Simulation summary

the RhO(hfac) species adsorbed on a (100)-oriented rhodium surface (hfac: hexafluoroacetylacetonate) was studied in rev-vdW-DF2, where its maximum C-F bond length within the adsorbate equals 1.36 Å.
Within rev-vdW-DF2, H at a subsurface interstitial site of Si-terminated ZrSi2(021) (axes c < a < b, 1.6 H atoms/nm², most stable site 2.58 to 5.16 Å deep) (remark: this method missed its lab check on pure metals) is found to have a reaction energy ΔE for 1/2 H2(g) → absorbed H (ΔE < 0 exothermic) of 0.65 eV and a ΔE vs. H(ads) of 1.13 eV.